Calculated properties

| crystal | symmetry | method | C11 [GPa] | C12 [GPa] | C13 [GPa] | C22 [GPa] | C23 [GPa] | C33 [GPa] |
|---|---|---|---|---|---|---|---|---|
| SrCuCrS3 | Cmcm, #63 | r²SCAN | 157 | 48.5 | 32.7 | 112 | 36.2 | 145 |